Computed values

orthorhombic CsCuSe4 [P212121], neutral Cu_i defect, 48-atom cell, from the pure elements / vdW-DF3-opt1 (remark: doubtful: it includes the strain energy of another functional's geometry) / formation energy E_f: 0.48 eV
rhombohedral GaAlS3 [R32], neutral V_Al defect, 70-atom cell, from the pure elements / LDA (remark: doubtful: it includes the strain energy of another functional's geometry) / formation energy E_f: 6.21 eV
monoclinic RuRh2Pt6 [C2/m], neutral V_Ru defect, 36-atom cell, from the pure elements / r²SCAN+D3(BJ)-ATM+SOC (remark: doubtful: it includes the strain energy of another functional's geometry) / formation energy E_f: 0.66 eV
trigonal InAuCuBi [P3m1], neutral V_Au defect, 36-atom cell, from the pure elements / PET-OMat-S (machine-learned potential) / formation energy E_f: 0.85 eV